Computed values

SevenNet-l3i5 (machine-learned potential) run on TaNiGa (P-62m) (remark: doubtful: it relaxed to a cell whose proportions differ from the given one's by over 8%) finished: V/N = 14 Å3/atom
DFT-r2SCAN run on RuSn₂ (#225) finished: computed electronic band gap = 0.0 eV
r²SCAN+D3(BJ) run on 1T-HfS2 (P-3m1) finished: hole eff. mass (directional harmonic avg.) = 0.780 m_e
DFT-PBEsol run on YPtMn (#51) (remark: not the ground state) finished: computed electronic band gap = 0.0 eV